GGA-PBEsol gives TiGeO$_{4}$ [Pnc2, orthorhombic] an E$_{f}$ of -2.40 eV per atom.